First-principles data

We ran ωB97X-D3(BJ) on the reactant complex of the gas-phase protolysis Co(tmeda)Cl2 + (CH3)2NNH2 → Co(CH3N(CH3)NH)(tmeda)Cl + HCl (quartet; tmeda: tetramethylethylenediamine) and found that its Co–Cl distance (bond broken in the reaction) is 2.30 Å, its Co-Cl Mayer bond order (bond broken by the reaction) is 0.71, its H–N distance (bond broken in the reaction) is 1.02 Å, its H-N Mayer bond order (bond broken by the reaction) is 0.97, its Co-N bond distance (bond that forms during the reaction) is 2.27 Å and its Co-N Mayer bond order (bond formed by the reaction) is 0.30.